Computed values

| formula | system | theory | remark | mean tilt angle θ of the tails relative to the surface normal [deg] |
|---|---|---|---|---|
| bare monoclinic ZrO2(-111) | ordered monolayer of the carboxylic acid C13H10O2 (R-COOH → RCOO* + H*, R = biphenyl-4-yl, H* on a surface anion), 4.51 molecules per nm², 2 per cell | rev-vdW-DF2 | this kind of calculation missed its lab check; such tilts were far too large | 14 |
| pristine RuO2(110) | ordered monolayer of the thiol C4H10S (R-SH → RS* + H*, R = butyl, H* on a surface anion), coverage 3.4 molecules nm⁻², 2 per surface cell | rev-vdW-DF2 | this kind of calculation missed its lab check; r2SCAN+rVV10's magnetism here may be an artefact; such tilts were far too large; without spin, though the layer may be magnetic | 52 |
| adsorbate-free hexagonal-phase La2O3(0001) | ordered monolayer of the sulfonic acid C18H38O3S (R-SO3H → RSO3* + H*, R = octadecyl, H* on a surface anion), coverage 2.99 molecules nm⁻², 2 per surface cell | rev-vdW-DF2 | this kind of calculation missed its lab check; such tilts were far too large; includes a rearrangement of the surface | 59 |
| pristine RuAl(110) | ordered monolayer of the sulfonic acid C10H5F17O3S (R-SO3H → RSO3* + ½ H2, R = 1H,1H,2H,2H-perfluorodecyl), coverage 2.28 molecules nm⁻², 2 per surface cell | rev-vdW-DF2 | this kind of calculation missed its lab check; r2SCAN+rVV10's magnetism here may be an artefact; such tilts were far too large | 56 |
| pristine AlN(10-10) | ordered monolayer of the thiol C6H6S (R-SH → RS* + H*, R = phenyl, H* on a surface anion), coverage 4.32 molecules nm⁻², 2 per surface cell | rev-vdW-DF2 | this kind of calculation missed its lab check; such tilts were far too large | 37 |
| Si(111), with one OH on each top Si atom | ordered monolayer of the aminosilane C14H16F17NSi (O-H* + R-SiMe2(NMe2) → O-SiMe2R* + HNMe2, R = 1H,1H,2H,2H-perfluorodecyl), coverage 3.13 molecules nm⁻², 2 per surface cell | rev-vdW-DF2 | this kind of calculation missed its lab check; such tilts were far too large | 30.5 |
| bare Mo(110) | ordered monolayer of the thiol C6HF5S (R-SH → RS* + ½ H2, R = pentafluorophenyl), 3.58 molecules per nm², 2 per cell | rev-vdW-DF2 | this kind of calculation missed its lab check; such tilts were far too large | 21 |
| pristine MgO(100) | ordered monolayer of the phosphonic acid C6H7O3P (R-PO(OH)2 → RPO3H* + H*, R = phenyl, H* on a surface anion), coverage 4.55 molecules nm⁻², 2 per surface cell | rev-vdW-DF2 | this kind of calculation missed its lab check; such tilts were far too large; protons moved, so the layer isn't quite the equation's product; the molecules pull a cation off the surface, and may etch it | 17 |
| pristine NiAl(110) | ordered monolayer of the amine C12H27N (R-NH2 → RNH2*, R = dodecyl), coverage 3.46 molecules nm⁻², 2 per surface cell | rev-vdW-DF2 | this kind of calculation missed its lab check; such tilts were far too large | 55 |
| adsorbate-free rutile-type SnO2(110) | ordered monolayer of the thiol C11H22S (R-SH → RS* + H*, R = undec-10-enyl, H* on a surface anion), coverage 3.11 molecules nm⁻², 2 per surface cell | rev-vdW-DF2 | this kind of calculation missed its lab check; sensitive to the slab's thickness; such tilts were far too large | 56 |
| bare rutile TiO2(110) | ordered monolayer of the thiol C7H8S (R-SH → RS* + H*, R = benzyl, H* on a surface anion), 5.23 molecules per nm², 2 per cell | rev-vdW-DF2 | this kind of calculation missed its lab check; sensitive to the slab's thickness; such tilts were far too large; not every molecule is bonded to the surface; protons moved, so the layer isn't quite the equation's product | 12 |
| bare TiN(100) | ordered monolayer of the alcohol C10H5F17O (R-OH → RO* + ½ H2, R = 1H,1H,2H,2H-perfluorodecyl), 3.2 molecules per nm², 2 per cell | rev-vdW-DF2 | this kind of calculation missed its lab check; such tilts were far too large | 33 |
| bare α-Al2O3(0001) | ordered monolayer of the thiol C18H38S (R-SH → RS* + H*, R = octadecyl, H* on a surface anion), 3.41 molecules per nm², 2 per cell | rev-vdW-DF2 | this kind of calculation missed its lab check; such tilts were far too large | 54 |